Q: What does r²SCAN+D3(BJ) give for trigonal ordered In$_{0.125}$Ga$_{0.875}$Te$_{0.375}$Se$_{0.625}$ in P3m1, trigonal?
A: The average volume per atom is 27 Å³/atom.

Q: What does r2SCAN meta-GGA give for Ti4AuZn3 in P4/mmm?
A: The D(E) averaged from about 0.2 eV below to about 0.2 eV above E$_{F}$ is 1.075 states/eV per atom.

Q: What does PET-OMAD-S (machine-learned potential) give for hexagonal Ba$_{5}$Ga$_{5}$Sn in P$\bar{6}$m2, hexagonal?
A: The average volume per atom is 30 Å³/atom.

Task: estimate the r²SCAN+D3(BJ) result for trigonal Al$_{2}$O$_{6}$SnSr in P$\bar{3}$m1, trigonal.
Answer: average volume per atom 12 Å³/atom

Task: estimate the DFT (PBEsol) result for TiWInC in P63mc.
Answer: elastic stiffness coefficient c$_{33}$ 300.8 GPa, elastic stiffness coefficient c$_{44}$ 114.7 GPa, ν$_{H}$ 0.237, polycrystalline longitudinal sound velocity 5.607 km/s, v$_{t}$ (polycrystal) 3.290 km/s and Debye characteristic temperature from elastic data 447.2 K

Q: What does r2SCAN meta-GGA give for tetragonal FePrSi in P4/nmm, tetragonal (remark: 4f levels left out)?
A: The calculated E$_{g}$ is 0.0 eV.

Q: What does TPSS give for monoclinic ReV in P2$_{1}$/m, monoclinic (shear strain of +3% between the [010] and [100] directions)?
A: The D(E) averaged from about 0.2 eV below to about 0.2 eV above E$_{F}$ is 0.589 states/eV per atom and the Fermi-surface average of v$_{F}$ is 5.257 10⁵ m/s.

Q: What does r²SCAN+D3(BJ) give for rhombohedral Sn$_{2}$Te$_{6}$Ti in R$\bar{3}$, rhombohedral (ordering with R$\bar{3}$ symmetry, 33% of pairs unlike)?
A: The average volume per atom is 30 Å³/atom.

Q: What does PET-MAD-S 1.6+D3(BJ) (machine-learned potential) give for C2H12In2N2 in P21/c?
A: The E$_{f}$ is 0.0 eV atom⁻¹.

Task: estimate the DFT (PBEsol) result for CrCoPt6 in P4mm (-1% biaxial strain in the (001) plane).
Answer: D(E) averaged from about 0.4 eV below to about 0.4 eV above E$_{F}$ 1.294 states/eV per atom, maximum site-projected spin moment 2.605 μB, strain energy 3.362 meV per atom and average in-plane stress (tensile positive) -3.890 GPa

Q: What does DFT (PBEsol) give for orthorhombic Co$_{5}$Ni in Cmmm, orthorhombic?
A: The magnetic moment per atom is 1.5 Bohr magnetons per atom.

Task: estimate the r2SCAN meta-GGA result for tetragonal AlGePt$_{2}$Sr in P4/nmm, tetragonal.
Answer: E$_{f}$ -1.0 eV atom⁻¹

Task: estimate the PET-OMAD-S (machine-learned potential) result for tetragonal CrMo$_{8}$ in I4/mmm, tetragonal (-1% equibiaxial strain in (001)).
Answer: strain energy 4.263 meV per atom and average in-plane stress (tensile positive) -4.635 GPa

Q: What does DFT (PBEsol) give for Mo7Ni3 in C2/m (on the lattice of Fe7Ni3)?
A: The D(E) averaged from about 0.2 eV below to about 0.2 eV above E$_{F}$ is 0.594 states/eV per atom.

Q: What does GW (G₀W₀@PBE) give for MgHF in Pmn21?
A: The calculated E$_{g}$ is 7.8 eV.

Task: estimate the DFT (PBEsol) result for LaY5Bi6 in C2/m (-2.4% uniaxial strain along [100]).
Answer: calculated E$_{g}$ 0.0 eV

Task: estimate the r²SCAN+D3(BJ) result for monoclinic Br$_{4}$KSb in C2/m, monoclinic.
Answer: E$_{f}$ -1.3 eV atom⁻¹

Q: What does PET-MAD-S 1.6 (machine-learned potential) give for Sr2Te3 in P-1?
A: The incompressibility is 32 GPa.

Task: estimate the r2SCAN meta-GGA result for Cs2RbTaS2Se2 in Cmm2.
Answer: reciprocal of the direction-averaged inverse hole effective mass 2.020 m0 and energy relative to the Fmm2 ordering -8.901 meV per atom

Task: estimate the HSEsol result for monoclinic Ba$_{3}$Cu$_{6}$Ge$_{2}$Si in C2/c, monoclinic (remark: doubtful: it includes the strain energy of another functional's geometry).
Answer: energy difference ΔE with respect to the C2/m arrangement having 67% dissimilar-atom pairs -0.162 meV per atom

Task: estimate the r²SCAN+D3(BJ) result for monoclinic SeTeZr in P2$_{1}$/m, monoclinic.
Answer: average volume per atom 29 Å³/atom

Q: What does HSE06 hybrid DFT give for tetragonal Cu$_{9}$MnNb$_{2}$ in P4/mmm, tetragonal (remark: not the ground state)?
A: The calculated E$_{g}$ is 0.0 eV.

Task: estimate the r2SCAN meta-GGA result for monoclinic BaO$_{5}$TiZr in C2/c, monoclinic (in the unit cell of BaZrGeO$_{5}$).
Answer: average nearest-neighbor distance ⟨d$_{NN}$⟩ 1.958 Å and Ti-site bond length averaged over the 4 nearest neighbours 1.821 Å

Q: What does SevenNet-l3i5 (machine-learned potential) give for tetragonal As$_{2}$Na$_{2}$OSc$_{2}$ in I4/mmm, tetragonal (uniaxial strain ε = +2.4% along [001])?
A: The strain energy is 2.391 meV per atom and the σ (uniaxial, tension positive) is 1.491 GPa.

Q: What does r²SCAN+rVV10 give for Mg3In2O6 in R3m?
A: The CBM effective mass is 0.35 m0.

Task: estimate the optB88-vdW result for tetragonal GeIn$_{2}$S$_{4}$ in I$\bar{4}$m2, tetragonal (remark: doubtful: it includes the strain energy of another functional's geometry).
Answer: E$_{f}$ -0.5 eV atom⁻¹

Q: What does DFT (PBEsol) give for orthorhombic MoNb$_{4}$Re in Cmmm, orthorhombic?
A: The calculated E$_{g}$ is 0.0 eV.

Q: What does MS2 give for monoclinic Cu$_{2}$MgSSe$_{3}$Si in Cm, monoclinic (+0.8% equibiaxial strain in (001))?
A: The reciprocal of the direction-averaged inverse hole effective mass is 0.547 m0.

Task: estimate the PBEsol+DMFT result for tetragonal CuHf$_{5}$Mn$_{4}$ in P4/mmm, tetragonal (uniaxial strain ε = +2.4% along [110]).
Answer: maximum long-time d-shell magnetic moment in the paramagnetic phase 0.804 μB, maximum equal-time d-shell moment 2.050 μB and mass enhancement m*/m 1.462

Q: What does HSE06 hybrid DFT give for Al5N3PAs in R3m (at 10 GPa)?
A: The calculated E$_{g}$ is 0.0 eV.

Q: What does HSE06 hybrid DFT give for tetragonal AgFPbSe in P4/nmm, tetragonal?
A: The calculated E$_{g}$ is 2.0 eV.

Q: What does PET-OMAD-S (machine-learned potential) give for Cd4SnSe2Te3 in R3m?
A: The Hill shear modulus is 22.68 GPa, the Young's modulus (Voigt–Reuss–Hill average) is 59.85 GPa, the elastic stiffness coefficient c$_{11}$ is 84.92 GPa, the elastic stiffness coefficient c$_{12}$ is 37.43 GPa, the elastic stiffness coefficient c$_{13}$ is 43.72 GPa and the elastic stiffness coefficient c$_{33}$ is 77.09 GPa.